Calculated properties

Within r²SCAN, Ti2Ta2O9 in Pmmn is found to have a ΔHf of -3.16 eV/atom.
Within r²SCAN, V2CH in P-3m1, #164 is found to have a magnetization M of 0.00 μ_B/atom.